Simulation summary

glassy InGaZnO4, O atom (bonded to 1 In, 1 Ga and 1 Zn; 3.94 Å from the defect) at interstitial H (charge -1; as a hydroxyl; nearest metals Zn at 2.6 Å, Zn at 2.7 Å, In at 2.7 Å, In at 2.9 Å and Zn at 3.4 Å) by HSE06 on r2SCAN geometries (remark: such values missed their lab check; a learned potential made the glass; it may ionize in a larger cell; metals trap two of the electrons, and in HSE06 such forms are almost never as stable as charge +1) => ¹⁷O quadrupolar coupling constant C_Q 5.87 MHz